Simulation summary

r2SCAN+SOC gives the (100) surface of SrCu2SiS4 (space group I-42m) (15.3 Å film) (remark: doubtful: it includes the strain energy of another functional's geometry) a surface energy γ of 0.4 J/m².